Compound & Space group & Case & expt. & Functional & Remark & Result \\
\hline
orthorhombic tungstic oxide & Pbcn, No. 60 & at 3 GPa & WO3 (P21/c): band gap = 2.8 eV (n-type) & DFT-r2SCAN & doubtful: two programs disagree under PBEsol & computed energy gap 1.97 eV \\
orthorhombic ordered Cd$_{0.5}$Hg$_{0.25}$Mg$_{0.25}$Se & Pmm2, No. 25 & - & - & r2SCAN+D3(BJ)+SOC & - & computed min. direct gap 0.924 eV \\